r2SCAN+U run on nickel iodate (Ni(IO₃)₂) (Pa-3) finished: D_calc = 4.80 g/cm^3, energy relative to competing phases = 29 meV/atom [measured: Ni(IO3)2 (phase not stated): density = 5.07 g/cm³ (298 K)]
r2SCAN+D3 run on Ta₂SbSe₂ (P2₁/m) finished: calculated band gap E_g = 0.00 eV
r2SCAN run on MgZr₃N₄ (I4/mmm) finished: average volume per atom = 11.7 Å³ per atom
r2SCAN+rVV10 run on α-PbO2-type germanium dioxide finished: D_calc = 6.38 g/cm^3, energy relative to competing phases = 33 meV/atom, cohesion energy = 5.12 eV atom⁻¹ [measured: GeO2 (phase not stated): density = 4.228 g/cm³ (298 K), cohesive energy = 340.9 kcal/mol (atomization energy per formula unit)]
r2SCAN run on Gd₃SbO₇ (Cmcm) finished: elastic shear modulus = 89 GPa, elastic modulus = 227 GPa
r2SCAN run on SrLaSiO₃N (Pnma) finished: D_calc = 5.52 g/cm^3, cohesion energy = 6.27 eV atom⁻¹
r2SCAN run on calcium metaantimonate (CaSb₂O₆) (P6₃/mcm) finished: D_calc = 5.14 g/cm^3, energy relative to competing phases = 18 meV/atom, cohesion energy = 4.74 eV atom⁻¹
r2SCAN+rVV10 run on HgBe₄Te₅ (I-4m2) finished: D_calc = 5.91 g/cm^3, energy relative to competing phases = 34 meV/atom, cohesion energy = 3.25 eV atom⁻¹
an optimally tuned hybrid (PBE-based, with a spin-orbit correction) run on BaAgCuGeS₄ (I-4) finished: calculated E_g,dir − E_g,fund (OT hybrid functional) = 0.24 eV
PBEsol run on La₂NiZn₂ (Cmcm) finished: E_form = -0.28 eV atom⁻¹
r2SCAN run on Sc₄Zr₂Ti₃Al₁₉ (Pmmm), (001) facet finished: E_surf = 1.29 J/m2
r2SCAN+rVV10 run on Cs₂BeI₄ (P2₁/m) finished: E_form = -1.35 eV atom⁻¹